Within r2SCAN meta-GGA, NbSi4C2Ge3 in No. 44 is found to have a lowest optical phonon at the zone centre (negative if imaginary) of 93.30 cm⁻¹. Within HSE06 hybrid DFT, BeCd2HgTe4 in I-42m is found to have a density of 6.230 g/cm³, a mean distance to the nearest neighbour of 2.603 Å, a lattice constant a of 6.318 Å, a lattice constant c of 12.62 Å, a mean distance from Cd to its 4 nearest neighbours of 2.824 Å and a mean distance from Hg to its 4 nearest neighbours of 2.860 Å. Within rev-vdW-DF2, Bi2S2Te in C2/m is found to have a calculated band gap of 0.90 eV. In5GaP6 (indium gallium phosphide) in No. 115 was studied in r2SCAN meta-GGA, where its mean electron effective mass equals 0.08 m_e. Within DFT (PBEsol), Ta6BSi2 in No. 189 (remark: without LO-TO splitting) is found to have a highest zone-center phonon frequency of 608 cm-1. Within r2SCAN meta-GGA, LaYCu2Al6 intermetallic in No. 38 is found to have a formation energy of -0.50 eV/atom. Within OFR2, BaSr2FeO5 (barium strontium iron oxide) in No. 71 (remark: doubtful: the k-mesh, or the interpolation on it, may be too coarse) is found to have a net magnetic moment of 0.31 μB/atom. Within SevenNet-0 (machine-learned potential), ScInBiO2 in I4mm is found to have a volume of 19.4 Å³/atom.